Compound  System  Method  Remark  Overall reaction energy, normalized per atom removed [eV]
F-terminated β-Ga2O3(010) (11.6 F/nm²)  reaction Ga* + 3 F* + SiCl4(g) → Ga vacancy + GaF2Cl(g) + SiFCl3(g) at a top Ga atom (originally bonded to 3 F and 2 O), simulation cell with a 1.37 nm² cross-section parallel to the surface  HSE06-D3(BJ)//r2SCAN+rVV10  r2SCAN+rVV10 missed its lab check on which materials etch; the surface is metastable, as it has a lower form  3.44